Calculated properties

1. I-adsorbed Rh(111) (θ = 5.4 I/nm², initially adsorbate-free surface), reaction I(g) → I(surface), A = 0.75 nm² per surface cell: RPBE//r2SCAN+rVV10 (remark: r2SCAN+rVV10 missed its lab check; r2SCAN+rVV10's magnetism here may be an artefact) avg. reaction energy, zero to current coverage -2.46 eV
2. initially bare (100) surface of ZrN after replacing 9.5 N per nm² with 2 O each, reaction N(surface) + O2(g) → 2 O(surface) + 1/2 N2(g), A = 0.84 nm² per surface cell: r2SCAN+rVV10 (remark: not checked against measurements; a rebuilt layer, which a real surface needn't reach; the slab may be too thin) avg. reaction energy, zero to current coverage -7.03 eV